First-principles data

## H-decorated O vacancy near the interface of amorphous La2O3 on amorphous SiO2, 0.5 Å into the a-La2O3 from interface 1
r²SCAN results
remark: one site in one model; a metastable level in HSE06; includes a wider rearrangement of the stack; the same calculation in HSE06 missed its lab check
(0/-1) charge transition level above the a-La2O3 VBM: 2.46 eV